DFT results

Crystal	Space group	System	Functional	Direction-averaged hole mass mh (harmonic mean) [m_e]
WMoO₆	No. 4	-1.5% strain applied along the [010] axis	PW91	1.712